crystal & space group & system & functional & result \\
\hline
ordered MgSe0.75S0.25 & Pm-3m & free holes & HSE06 with spin–orbit coupling & S (900 K, doping 1e+18 cm⁻³) 742 μV K⁻¹; S (900 K, doping 1e+19 cm⁻³) 544 μV K⁻¹; S (900 K, doping 1e+20 cm⁻³) 349 μV K⁻¹; S (900 K, doping 1e+21 cm⁻³) 176 μV K⁻¹ \\
Y3Ru & Pnma & - & r²SCAN & plasma frequency 1.8 eV; rms Fermi velocity 0.24 ×10⁶ m/s; DOS at EF summed over both spin channels 0.61 per eV per atom; electron–phonon coupling constant λ 0.37; electron–phonon transport coupling constant λtr 0.38; phonon energy at which the cumulative transport electron-phonon coupling reaches half its total 11 meV \\
MoNbCa2O6 & C2/m & - & HSE06 & optical dielectric constant 5.53; refractive index 2.35; linear birefringence 0.077; sub-gap reflectivity R 0.163; αel 17.8 Å³ per formula unit \\
ordered Mg0.5Hg0.5SnAs2 & I-4 & at 600 K & r2SCAN+rVV10 & lattice component of thermal conductivity (κl) 1.0 W m-1 K-1; lattice thermal conductivity without isotope scattering 1.0 W m-1 K-1; phonon thermal conductivity for a grain size of 100 nm 0.71 W m-1 K-1; thermal diffusivity of the lattice 0.71 mm²/s; CV 1.47 MJ/(m³ K); anharmonic phonon linewidth as a percentage of phonon frequency (weighted by heat capacity) 4.8 \\